Computed values

GFN1-xTB (tight binding) predicts that Al₂Ga₃InAs₆ (P3m1, trigonal) (+1% biaxial strain in the (11-20) plane, other dimensions held) has an energy relative to the unstrained cell of 1.969 meV/atom and a mean in-plane stress, positive in tension of 1.352 GPa.